Calculated properties

At the r2SCAN+rVV10 level, RbInGa2Br8 (space group P-3) shows a theoretical minimum direct band gap of 3.05 eV. At the HSE06 level, Eu₅B₃O₉Cl (space group C222₁) shows a theoretical minimum direct band gap of 2.33 eV. At the HSE06 level, BiAlCo₂Nb₂ (space group I-42d) shows a theoretical minimum direct band gap of 1.27 eV, a theoretical Eg^SOC of 1.21 eV and a theoretical minimum direct band gap with spin-orbit coupling of 1.21 eV. At the r²SCAN level, PbHfGe2O7 (space group C2) shows a theoretical minimum direct band gap of 4.05 eV and a theoretical Eg^SOC of 3.71 eV. At the HSE06 level, K2MnO4 (space group Pnma) shows a theoretical minimum direct band gap of 1.83 eV. According to HSE06, AuRb₆H₂Cl₃ (space group C2/m) has a theoretical minimum direct band gap of 3.87 eV, a theoretical Eg^SOC of 3.73 eV and a theoretical minimum direct band gap with spin-orbit coupling of 3.76 eV. According to HSE06, SrAg2SiSe2S2 (space group C2) has a theoretical minimum direct band gap of 1.78 eV and a theoretical Eg^SOC of 1.32 eV. According to r2SCAN+rVV10, NaAgSnCl6 (space group P-31c) has a theoretical minimum direct band gap of 1.92 eV and a theoretical Eg^SOC of 1.89 eV.